First-principles data

r2SCAN predicts that Mg substituting for Si at the Σ11 (113)[1-10] symmetric tilt grain boundary in fluorite CoSi2 (1.07 solute atoms/nm²) (remark: not checked against measurements) has a lowest segregation energy relative to the same kind of site in bulk CoSi2 (negative if bound) of -1.24 eV.